First-principles data

| formula | space group | case | theory | result |
|---|---|---|---|---|
| Ni2Cu5 | R-3m, no. 166 | +2.4% biaxial strain in the (0001) plane | MEAM (force field) | energy difference ΔE with respect to the unstrained lattice 11.45 meV atom⁻¹; ⟨σ_∥⟩ (tension positive) 6.151 GPa |
| Ba3GeO5 | I4/mcm, no. 140 | +0.5% biaxial strain in the (001) plane | PET-OMat-S (machine-learned potential) | energy difference ΔE with respect to the unstrained lattice 0.241 meV atom⁻¹; ⟨σ_∥⟩ (tension positive) 0.428 GPa |
| B4 MgS | - | +1.6% biaxial strain in the (0001) plane | GGA-PBE | energy difference ΔE with respect to the unstrained lattice 3.044 meV atom⁻¹; ⟨σ_∥⟩ (tension positive) 1.390 GPa |
| Ge5Si2C | P3m1 | -3% uniaxial strain along [11-20] | GGA-PBEsol | energy difference ΔE with respect to the unstrained lattice 8.027 meV atom⁻¹; uniaxial stress (+ tensile, − compressive) -4.176 GPa |